Formula; Space group; System; Theory; Maximum displacement of a host atom from its unrelaxed position [Å]
In₇Sn₂; P3̄1m, trigonal; neutral In interstitial, 27-atom supercell; PBEsol; 1.076
CrCo₂Zn₂; I4/mmm, tetragonal; neutral interstitial H, 25-atom supercell; r²SCAN; 0.195
CdZn3S3Se; Cm; neutral O interstitial, 32-atom cell; HSE06; 0.427
Ca₆Sn₂NF; Fm3̄m, cubic; neutral Ca interstitial, 30-atom supercell; r²SCAN; 1.429
Cs₂MgFeC₆N₆; Fm3̄m, cubic; neutral interstitial Xe, 32-atom supercell; PBEsol; 3.435
HfZr4Se10; C2/m; neutral Se interstitial, 30-atom cell; r2SCAN+D3(BJ); 1.155
CrNbCN; P4/mmm, tetragonal; neutral interstitial O, 32-atom supercell; PBEsol; 0.495
UO₂; Fm3̄m, cubic; neutral interstitial Cu, 24-atom supercell; PBEsol; 0.090
SrAs; P-6m2; neutral He interstitial, 32-atom cell; r²SCAN; 0.022
LuPtSn; P31m, trigonal; neutral Pt-on-Sn antisite defect, 27-atom supercell; r²SCAN; 0.188
Ag2Cu3Al2; R3m; neutral C interstitial, 28-atom cell; r²SCAN; 0.139
2H-NbTe₂; -; neutral Te interstitial, 24-atom supercell; r2SCAN+D3(BJ); 0.316
Cs₂KCdF₆; C2/m, monoclinic; neutral Cd interstitial, 30-atom supercell; PBEsol; 0.615
La₂Au₆Al; P3̄m1, trigonal; neutral Au-on-La antisite defect, 27-atom supercell; r²SCAN; 0.176
c-Zr₃N₄; I4̄3d, cubic; neutral interstitial F, 28-atom supercell; r²SCAN; 2.152
LaPdGa; P6̄m2, hexagonal; neutral interstitial H, 36-atom supercell; r²SCAN; 0.073